At the r2SCAN+rVV10 level, Y4BBr5 (C2/m) shows an atomic volume of 27 A^3/atom. At the r²SCAN level, Si<sub>3</sub>Ta<sub>2</sub>V<sub>3</sub> (121) (Ibam, No. 72) shows a surface energy of 2.5 J m⁻². According to r²SCAN, AlGeSc (Cmcm, No. 63) has a formation energy from the elements of -0.6 eV/atom. At the r²SCAN level, AlCuHf (Amm2, No. 38) shows a bulk modulus K of 137 GPa. According to HSE06, Na3ErV2O8 (P21/c) (remark: 4f levels left out) has a theoretical band gap E<sub>g</sub> of 5.3 eV. According to r²SCAN, a neutral As monovacancy in irarsite (AsIrS) (P2<sub>1</sub>3, No. 198) has a net moment change per monovacancy (ΔM<sub>vac</sub>) of 0.99 Bohr magnetons. According to r²SCAN, the (510) surface of Sc5O2 (C2/c) has a work function of 3.4 eV. According to r²SCAN, C<sub>2</sub>CdZr<sub>3</sub> (P6<sub>3</sub>/mmc, No. 194) has a volumetric mass density of 6.82 g/cm^3, an energy relative to the most stable decomposition products of 1 meV per atom, a cohesive energy of 6.34 eV/atom and an electronic density of states at the Fermi level N(E<sub>F</sub>) of 0.34 per eV per atom. At the r2SCANh level, 2H-LiS<sub>2</sub>Ta shows a formation energy from the elements of -1.5 eV/atom. At the r²SCAN level, NbO<sub>12</sub>Ti<sub>5</sub> (C2/m, No. 12) shows an elongation of the equilibrium morphology of 1.77, a flatness of the equilibrium crystal habit of 1.14, a Wulff area ratio A<sub>hkl</sub>/A<sub>total</sub> for the dominant form of 42 %, a weighted surface energy of the Wulff shape of 0.796 J m⁻², an energy of formation for a particle 5 nanometres in size of -3.150 eV/atom and a degree of sphericity of the equilibrium crystal habit of 0.81. At the r²SCAN level, K3Al2As3 (P21/m) shows a net spin moment of 0.0 μ_B/atom. According to r2SCAN+rVV10, Ag3PS4 (Pmn21) has a bulk modulus K of 54 GPa. According to HSE06, CdSnTeO6 (P312) has an atomic volume of 13 A^3/atom. At the GGA-PBEsol level, CuSb (P63/mmc) shows a mean E<sub>vac</sub> for a set of vacancies of 0.71 eV. At the r²SCAN level, Sm2Mn12P7 (P-6) shows a formation energy from the elements of -0.7 eV/atom. At the r2SCANh level, C<sub>2</sub>HfN<sub>4</sub> (Pbcn, No. 60) shows a theoretical lowest direct bandgap of 3.80 eV, a bandgap calculated with spin–orbit coupling (SOC) of 3.80 eV, a volumetric mass density of 3.81 g/cm^3 and an energy relative to the most stable decomposition products of 29 meV per atom. According to r2SCAN+rVV10, GeTi<sub>2</sub>Zr (120) (P4<sub>2</sub>/n, No. 86) has a work function of 3.6 eV. At the the study of doping limits (r2SCAN, against HSE06's band edges) level, Ag2ZnSnS4 (I-4) shows an n-type doping limit below the conduction band minimum of 0.14 eV and a p-type doping limit above the VBM of 0.14 eV. According to r²SCAN, the (001) surface of Pd3Cu2 (P4/mmm) has a surface energy of 1.7 J m⁻². According to r2SCAN+U, scaled to measurement, ZnBe2S3 (Cmc21) has a r²SCAN+U emission energy E<sub>em</sub> of Mn²⁺ of 2.17 eV. At the r2SCAN, for its lowest face level, O<sub>7</sub>Ru<sub>2</sub>Sr<sub>3</sub> (I4/mmm, No. 139) shows a surface formation energy per unit area of 0.74 J m⁻² and a Φ of 2.17 eV. According to vdW-DF-cx, ScSe3 (P21/m) has an atomic volume of 23 A^3/atom. According to r2SCAN+rVV10, I<sub>8</sub>Mo<sub>3</sub> (011) (P2<sub>1</sub>/c, No. 14) has a surface energy of 0.2 J m⁻². At the a search for hops corrected in HSE06 (with a learned potential, which alone relaxed some or all structures) level, Gd<sub>3</sub>InO<sub>6</sub> (Ia-3, No. 206) (ion: H, by: interstitial, directions: 3) shows an energy barrier for interstitial hydrogen migration in three dimensions with the HSE06 hybrid functional of 0.751 eV. According to r2SCAN+U, O<sub>4</sub>Ti<sub>2</sub>V (Fdd2, No. 43) has a bulk modulus K of 176 GPa. According to r²SCAN, InNaSn<sub>2</sub> (P2<sub>1</sub>2<sub>1</sub>2<sub>1</sub>, No. 19) has a bulk modulus K of 35 GPa. According to the study of a defect (r2SCAN, against HSE06's band edges), a Ni interstitial in GeO<sub>5</sub>Sn<sub>3</sub> (P2<sub>1</sub>, No. 4) has a defect formation enthalpy at mid-gap E<sub>F</sub> under the growth conditions most favourable to the defect of 1.82 eV and a midgap interstitial formation energy E<sub>form</sub> relative to the elemental phase of 1.29 eV. At the DD-r2SCANH with spin-orbit coupling level, ordered CdTe<sub>0.8</sub>S<sub>0.2</sub> (Imm2, No. 44) shows a DD-r2SCANH minimum direct gap minus fundamental gap of 0.00 eV. At the r²SCAN level, Cu<sub>4</sub>LaSr (Immm, No. 71) shows a volumetric mass density of 6.25 g/cm^3, an energy relative to the most stable decomposition products of 32 meV per atom, a cohesive energy of 3.66 eV/atom and an electronic density of states at the Fermi level N(E<sub>F</sub>) of 0.63 per eV per atom. According to r²SCAN, ThAu2In (Fm-3m) has a formation energy from the elements of -0.7 eV/atom. According to HSE06, Cu<sub>2</sub>RbTaTe<sub>4</sub> (Ama2, No. 40) has a theoretical band gap E<sub>g</sub> of 1.9 eV. According to r²SCAN, V6AlSn (Pm-3) (no spin) has a volumetric mass density of 6.52 g/cm^3, a cohesive energy of 4.48 eV/atom and an electronic density of states at the Fermi level N(E<sub>F</sub>) of 1.991 per eV per atom.